Computed values

Crystal  Case  Theory  Remark  ΔE_FS of a substitutional solute, bulk MoSi2 site to MoSi2 fracture surface (negative if bound) [eV]
Ni-for-Si substitution at the CSL interface of tetragonal MoSi2(110) and TiN(111) (Ti-terminated)  solute coverage 1 atom per 0.71 nm², 4:9 coincidence cell, 0.1° rotation, TiN strained 0.9% and 0.6%  r²SCAN  not checked against measurements; an idealized interface, with no sites tried inside the TiN; the conductor would break within itself first  -1.37
Al substituting for Mo at the coincidence interface of tetragonal MoSi2(110) with Ru(0001)  one solute atom per 1.24 nm², matched at 7:19 surface cells, rotated by 4.2°, Ru strained by 1.6% and 1.3%  r²SCAN  not checked against measurements; an idealized interface, with no sites tried inside the Ru; a lower structure may exist; a lower, rearranged form isn't counted; the conductor would break within itself first  -3.26
Mn substituting for Mo at the coincidence interface of tetragonal MoSi2(110) with O-terminated α-quartz SiO2(0001)  one solute atom per 1.59 nm², matched at 9:7 surface cells, rotated by 19°, SiO2 strained by 4.4% and 4%  r²SCAN  not checked against measurements; an idealized interface, with no sites tried inside the SiO2; the partner has distorted; the conductor would break within itself first; the fracture surfaces are metastable; the bare oxygen-rich face may have a lower form  -2.34